First-principles data

* RuThAsN (space group P4/nmm, #129): hybrid DFT (HSE06) calculated E_g^SOC 0.00 eV
* PuBa2RbO6 (space group P2_1/c, #14): r2SCAN+U Ba quadrupolar coupling magnitude 58.0 MHz, Ba NQR frequency ν_NQR (highest line) 32.5 MHz
* Ga5Rh2Mg (space group Immm, #71): DFT (r2SCAN) principal EFG component V_zz at the Mg site 2.22 ×10²¹ V/m², electric field gradient asymmetry η at the magnesium nucleus 0.96, Mg quadrupolar coupling magnitude 10.7 MHz, Mg NQR frequency ν_NQR (highest line) 2.85 MHz, principal EFG component V_zz at the Rh site 7.09 ×10²¹ V/m², electric field gradient asymmetry η at the rhodium nucleus 0.08
* RhFeSrGe2 (space group I-4m2, #119): DFT (r2SCAN) principal EFG component V_zz at the Sr site -3.73 ×10²¹ V/m², electric field gradient asymmetry η at the strontium nucleus 0.26, Sr quadrupolar coupling magnitude 27.5 MHz, Sr NQR frequency ν_NQR (highest line) 4.56 MHz, principal EFG component V_zz at the Fe site 0.84 ×10²¹ V/m², electric field gradient asymmetry η at the iron nucleus 0.53
* Rh6Ni5W (space group C2/m, #12): DFT (r2SCAN) calculated E_g^SOC 0.00 eV
* Zn3Ag2Ba2 (space group C2/m, #12): DFT (r2SCAN) absorptive part of the interband relative permittivity at 3 eV 6.8, absorptive part of the interband relative permittivity at 5 eV 3.5
* CsCoSe2O8 (space group P-1, #2): r2SCAN+U shifted to the HSE06 gap static refractive index n(0) 1.81, optical dielectric constant 3.27, 589 nm refractive index 1.89, static electronic birefringence 0.058, birefringence at 589 nm 0.092, Abbe's number 11
* Al2Ba3Te6 (space group C2/c, #15): r2SCAN+rVV10 elastic constant C44 10.4 GPa, elastic constant C55 14.8 GPa, elastic constant C66 9.6 GPa, elastic constant C15 -1.0 GPa, elastic constant C25 0.1 GPa, elastic constant C35 -2.6 GPa
* Ni2PTe2 (space group P6_3/mmc, #194): r2SCAN+rVV10 average Bader volume of Ni 10.9 Å³, average Bader volume of P 15.9 Å³, average Bader volume of Te 30.1 Å³
* Ga2Mg3 (space group R-3c, #167): DFT (r2SCAN) average Bader volume of Mg 8.0 Å³, average Bader volume of Ga 38.4 Å³
* Y2PmK3S6 (space group C2/m, #12): r2SCAN+rVV10 hole effective mass along b 0.68 m₀, a-axis hole mass m_h,a 0.68 m₀, hole effective mass perpendicular to the ab plane 3.6 m₀
* URb2Br6 (space group Fm-3m, #225): r2SCAN+U shortest U–Br bond length 2.78 Å, shortest Rb–Br bond length 3.90 Å
* La2YPdPt2Sn3 (space group Amm2): DFT (r2SCAN) elastic constant C11 152 GPa, elastic constant C12 80.0 GPa, elastic constant C13 76.5 GPa, elastic constant C22 153 GPa, elastic constant C23 61.8 GPa, elastic constant C33 157 GPa
* Pd5Pu (space group Cmmm, #65): DFT (r2SCAN) optical reflectivity R at 450 nm 51 %, optical reflectivity R at 550 nm 51 %, optical reflectivity R at 633 nm 54 %, optical reflectivity R at 650 nm 55 %
* Ti4RhIr3 (space group I4/mmm): DFT (r2SCAN) ratio of absorption cross-section to particle volume for a small sphere suspended in water at wavelengths of 400 to 700 nm 8.9 μm²/μm³, ratio of absorption cross-section to particle volume for a small sphere suspended in water at wavelengths of 700 to 1350 nm 5.2 μm²/μm³
* TiCrF6 (space group C2/m, #12): r2SCAN+U electron m* (∥ b) 0.90 m₀, electron effective mass along the c axis 1.0 m₀
* PdIr2Mg3La3 (space group P-62m, #189): DFT (r2SCAN) elastic constant C11 104 GPa, elastic constant C12 55.8 GPa, elastic constant C13 64.9 GPa, elastic constant C33 115 GPa, elastic constant C44 37.8 GPa
* Sn2VTa5 (space group P-4m2, #115): DFT (r2SCAN) average Bader volume of Ta 17.8 Å³, average Bader volume of V 12.9 Å³, average Bader volume of Sn 21.6 Å³
* BiPd3As (space group Immm, #71): DFT (r2SCAN) orbital-resolved DOS at E_F for Pd 4d (eV⁻¹ per Pd atom) 0.30, orbital-resolved DOS at E_F for Bi 6s (eV⁻¹ per Bi atom) 0.064, orbital-resolved DOS at E_F for Bi 6p (eV⁻¹ per Bi atom) 0.55, orbital-resolved DOS at E_F for As 4s (eV⁻¹ per As atom) 0.088, orbital-resolved DOS at E_F for As 4p (eV⁻¹ per As atom) 0.51
* CrSc2C3 (space group Pbam, #55): DFT (r2SCAN) D_calc 4.42 g/cm^3
* CrKO3Cl (space group P2_1/c, #14): hybrid DFT (HSE06) calculated E_gap 4.35 eV
* ZrAg3Br8 (space group R-3m, #166): r2SCAN+rVV10 formation energy per atom -0.86 eV atom⁻¹
* Li9NS3 (space group Pm-3m): DFT (r2SCAN) pressure derivative of the band gap -2.0 meV/GPa, calculated hydrostatic deformation potential of the gap (dE_g/dlnV) 0.10 eV, calculated volume deformation potential of the minimum direct band gap 0.10 eV, inverse volume compressibility 50.0 GPa
* GaY3Se6 (space group Cmc2_1, #36): r2SCAN+rVV10 ratio of bulk to shear moduli (K/G) 2.10, longitudinal elastic wave velocity (v_l) 4.33 km/s, v_t 2.34 km/s, average sound velocity 2.61 km/s, T_Debye 263 K, κ_ph,min 0.57 W/(m K)